We ran rev-vdW-DF2//r2SCAN+rVV10 on the reaction HfCp(NMe2)3 → C11H22HfN3* + H* (by C-H scission; HfCp(NMe2)3 = (cyclopentadienyl)tris(dimethylamido)hafnium) at a full inhibitor layer of benzenethiol (bound by PhSH → C6H5S* + ½ H2; 2.0 per nm²), less one molecule per cell, on pristine W(110) (1.48 nm² cell) (remark: not checked against measurements) and found that its ETS − E(separated reactants) is -1.49 eV, its activation barrier from the adsorbed state is 0.51 eV, its change in transition-state energy due to the inhibitor (inhibited − uninhibited, most favorable site on each) is 1.18 eV and its energy of the adsorbed products relative to the separated reactants is -2.65 eV.

We ran rev-vdW-DF2//r2SCAN+rVV10 on the reaction N-H* + HfCl4 → N-HfCl3* + HCl at a full inhibitor layer of (3-aminopropyl)triethoxysilane (bound by APTES → SiC9H22NO3* + H*; 1.7 per nm²) on amorphous Si3N4 with surface densities of 4.3 NH2 and 4.3 NH per nm² (1.16 nm² cell) (remark: not checked against measurements; its edge-sharing tetrahedra may be unusually reactive; one patch of a glass that a learned potential made; the reference layer relaxed to a lower form; the slab has a lower form) and found that its ETS − E(separated reactants) is -0.27 eV, its activation barrier from the adsorbed state is 1.36 eV and its change in transition-state energy due to the inhibitor (inhibited − uninhibited, most favorable site on each) is 0.80 eV.

When Mo(CO)6 adsorbed on a full inhibitor layer of butylamine (bound by BuNH2 → C4H10N* + ½ H2; 5.6 per nm²) on bare TiN(100) surface (1.78 nm² cell, gas at 10 Pa) is calculated with transition-state theory on optB88-vdW//r2SCAN+rVV10 (remark: not checked against measurements; its electronic state is in doubt; with estimated vibrations), the log10 of the equilibrium fractional coverage by the intact molecule at 250 °C, ignoring reactions is -9.3.

We ran r2SCAN+rVV10 on the reaction MoCl5 → MoCl4* + Cl* at a full inhibitor layer of octylphosphonic acid (bound by OctPO3H2 → PC8H18O3* + ½ H2; 5.9 per nm²), less one molecule per cell, on pristine Mo(110) (1.54 nm² cell) (remark: not checked against measurements; a product has no bond to the surface, and might desorb; the reference layer relaxed to a lower form) and found that its energy of the adsorbed products relative to the separated reactants is -2.20 eV.

We ran rev-vdW-DF2//r2SCAN+rVV10 on the reaction O-[C3H9Si]* + Hf(NMe2)4 → O-Hf(NMe2)3* + [C3H9Si]NMe2 (Hf(NMe2)4 = tetrakis(dimethylamido)hafnium) at a full inhibitor layer of (dimethylamino)trimethylsilane (bound by SiMe3(NMe2) + H* → SiC3H9* + C2H7N; 2.5 per nm²), less one molecule per cell, on a-Si2N2O (NH2: 1.7 nm⁻², OH: 3.4 nm⁻², NH: 3.4 nm⁻²) (1.18 nm² cell) (remark: not checked against measurements; from a constrained structure, not a true saddle; its edge-sharing tetrahedra may be unusually reactive; one patch of a glass that a learned potential made; the slab has a lower form) and found that its ETS − E(separated reactants) is 1.90 eV and its activation barrier from the adsorbed state is 2.65 eV.

When the reaction C3H9Si* → CH3* + C2H6Si* at a full inhibitor layer of (dimethylamino)trimethylsilane (bound by SiMe3(NMe2) → SiC3H9* + C2H6N*; 1.1 per nm²) on Ru(0001) with a (2×2) overlayer of 0.25 ML O in hcp hollow sites (1.76 nm² cell) is calculated with transition-state theory on rev-vdW-DF2//r2SCAN+rVV10 (remark: r2SCAN+rVV10 missed its lab check on layers' densities and losses; faster ways of decomposing weren't searched; the product can fall back, so it assumes a further step that takes 1 s; the products may lie far above their lowest places; with estimated vibrations), the log10(r_net / s⁻¹) per site at 150 °C, competing reactions neglected is -10.0, the log10(r_net / s⁻¹) per site at 250 °C, competing reactions neglected is -8.2, the log10(r_net / s⁻¹) per site at 350 °C, competing reactions neglected is -7.0 and the log10(r_net / s⁻¹) per site at 450 °C, competing reactions neglected is -6.1.

We ran transition-state theory on ωB97M-V//r2SCAN+rVV10 on the reaction [C6H5O3P]H* + MoO2Cl2 → [C6H5O3P]MoO2Cl* + HCl at a full inhibitor layer of phenylphosphonic acid (bound by PhPO3H2 + OH* → PC6H6O3* + H2O; 3.4 per nm²) on a-SiO2 (4.1 OH/nm²) (1.45 nm² cell, gas at 10 Pa) (remark: not checked against measurements; one patch of a glass that a learned potential made; the slab has a lower form; with estimated vibrations) and found that its Arrhenius activation energy for reaction from the adsorbed state (400 °C) is 1.28 eV, its log10 of the first-order rate constant for reaction of the adsorbed species, in s⁻¹, at 400 °C is 3.6 and its log10 of the reaction probability at 400 °C is -5.5.

We ran r2SCAN+rVV10 on the reaction C4H3S* + H2O → thiophene + OH* at a full inhibitor layer of thiophene (bound by thiophene → C4H3S* + ½ H2; 4.7 per nm²) on pristine Cu(111) (1.48 nm² cell) (remark: the reference surface relaxed to a lower form; the surface rearranged as it relaxed) and found that its ΔZPE‡ relative to the separated reactants is -0.04 eV.

When (cyclopentadienyl)indium adsorbed on a full inhibitor layer of (dimethylamino)trimethylsilane (bound by SiMe3(NMe2) + H* → SiC3H9* + C2H7N; 2.5 per nm²), less one molecule per cell, on a-HfO2 (6.7 OH/nm²) (1.19 nm² cell, gas at 10 Pa) is calculated with transition-state theory on rev-vdW-DF2//r2SCAN+rVV10 (remark: not checked against measurements; one patch of a glass that a learned potential made; with estimated vibrations), the log10 of the equilibrium fractional coverage by the intact molecule at 250 °C, ignoring reactions is -7.1.

When (1,3-cyclohexadiene)(p-cymene)ruthenium adsorbed on amorphous MoO3 with 4.1 OH/nm² (model of the native oxide on Mo) (1.46 nm² cell) is calculated with transition-state theory on optB88-vdW//r2SCAN+rVV10 (remark: not checked against measurements; one patch of a glass that a learned potential made), the Arrhenius activation energy of molecular desorption at 250 °C is 1.94 eV, the decadic logarithm of the molecular desorption rate constant in s⁻¹ at 150 °C is -4.4, the decadic logarithm of the molecular desorption rate constant in s⁻¹ at 250 °C is 0.0, the decadic logarithm of the molecular desorption rate constant in s⁻¹ at 350 °C is 3.0 and the decadic logarithm of the molecular desorption rate constant in s⁻¹ at 450 °C is 5.2.

We ran HSE06-D3(BJ)//r2SCAN+rVV10 on the reaction O-H* + MoF6 → O-MoF5* + HF (with that O pulled off the surface in the product's settled form) on a-InGaZnO4 (6.9 OH/nm²) (1.16 nm² cell) (remark: not checked against measurements; one patch of a glass that a learned potential made; other bonds change too; the slab has a lower form) and found that its energy of the adsorbed products relative to the separated reactants is -1.79 eV, its overall reaction energy, separated reactants to separated products is -0.87 eV and its energy of desorption of the volatile product is 0.92 eV.

When the reaction RuCpEt(CO)2 → C9H9O2Ru* + H* (by C-H scission, on the surface's metal atoms; RuCpEt(CO)2 = dicarbonyl(cyclopentadienyl)(ethyl)ruthenium) on uncovered cubic TaN(100) in a distorted form (1.54 nm² cell) is calculated with r2SCAN+rVV10 (remark: a structure isn't fully relaxed; the ideal slab's distortion is peculiar to this cell), the dTS(C–H) of the bond cleaved in the reaction is 1.54 Å and the minimum possible magnitude of the transition state's imaginary frequency is 1165 cm^-1.

We ran transition-state theory on rev-vdW-DF2//r2SCAN+rVV10 on the reaction [C6H5N]H* + Ru(EtCp)2 → [C6H5N]Ru(EtCp)* + EtCpH (Ru(EtCp)2 = bis(ethylcyclopentadienyl)ruthenium) at a full inhibitor layer of aniline (bound by aniline → C6H6N* + H*; 2.7 per nm²) on unpassivated a-Al2O3 slab without adsorbates (1.11 nm² cell, gas at 10 Pa) (remark: not checked against measurements; an unconfirmed saddle; one patch of a glass that a learned potential made; the separated products may be too high; with estimated vibrations) and found that its log10(r_net / s⁻¹) per site at 150 °C, competing reactions neglected is -31.6, its log10(r_net / s⁻¹) per site at 250 °C, competing reactions neglected is -25.7 and its log10(r_net / s⁻¹) per site at 350 °C, competing reactions neglected is -21.7.